Calculated properties

According to DFT (PBEsol), the (11-20) surface plane of ScAlP2 [P3m1, no. 156] (8.0 Å thick film) has a mean nearest-neighbour (NN) spacing of 2.377 Å, a slab thickness between the outermost nuclei of 6.511 Å and a smallest interatomic separation of 2.303 Å. At the DFT-LDA level, the (110) surface plane of TaW3 [Fm-3m, no. 225] (6.7 Å thick film) (remark: doubtful) shows a DOS within ~0.2 eV of EF of 0.997 states/eV per atom. According to hybrid DFT (HSE06), a (10-10)-oriented film of ZnSe (thickness of about 10 Å, with substitution of the outermost Se by Te) has an E_vac − E_CBM of 3.2 eV. At the DFT (r2SCAN) level, Fe substituting for Al (site 5 of 5) in WMoAl10 [P312] (1 in 40) (remark: doubtful) shows a total spin magnetic moment of the cell of 3.107 Bohr magnetons. According to DFT (r2SCAN), Si substituting for Al (5-fold site) in LaAgAl3 [I4mm] (1 in 27) (remark: doubtful) has an energy of substitution of -0.1 eV. At the PET-MAD-S 1.6 (machine-learned potential) level, a neutral Zr-on-Nb antisite in Zr2NbMoN4 [Pmm2] (32-atom cell, from the pure elements) shows a defect formation energy of -1.5 eV. At the PBE+D3(BJ) level, a neutral Sn interstitial in ZrSn4S10 [P-3m1, no. 164] (45-atom host supercell, chemical potentials taken from the elemental phases) shows a defect formation energy of 0.6 eV. According to DFT (PBE), the (110) surface plane of LiRuGa2 [Fm-3m, no. 225] (8.6 Å thick film) has a γ_surf of 0.9 J/m^2. According to PET-OMat-S (machine-learned potential), a Zr-for-Ti substitution in TiTaNi4 [F-43m, no. 216] (1/4 substitution) has an energy of substitution of -0.1 eV. At the DFT (PBE) level, the (10-10) surface plane of hcp Ru [P6_3/mmc, no. 194] (7.1 Å thick film) shows a mean nearest-neighbour (NN) spacing of 2.624 Å, a slab thickness between the outermost nuclei of 5.240 Å and a smallest interatomic separation of 2.621 Å. At the vdW-DF-cx level, a neutral Co-site vacancy in CoPt2NiAl4 [Amm2, no. 38] (biaxially strained by +1.5% in the (001) plane (ordered-cell indices), supercell of 32 atoms, chemical potentials of the pure elements) (remark: doubtful: it includes the strain energy of another functional's geometry) shows a defect formation energy of 0.8 eV. At the DFT (PBE) level, a Pb-for-Ga substitution (site 1 of 2) in InGaSb2 [R3m, no. 160] (25% Pb-doped) shows a DOS within ~0.4 eV of EF of 0.205 states/eV per atom. According to PET-OMAD-S (machine-learned potential), the (001) surface plane of B1 YSe (17.1 Å thick film) has a γ_surf of 0.5 J/m^2. According to DFT (PBE), the (110) surface plane of Hf5C2N3 [I4/mmm, no. 139] (6.8 Å thick film) (remark: doubtful: it includes the strain energy of another functional's geometry) has a γ_surf of 1.7 J/m^2. According to DFT-LDA, a nanosheet of SnCuO2 [P4mm, no. 99] (1L nanosheet) has a cleavage energy Ecl of 0.4 J/m^2. At the DFT (PBEsol) level, HfIrSi2 [Pmn21] (remark: doubtful: it includes the strain energy of another functional's geometry) shows an E_f of -0.7 eV atom⁻¹.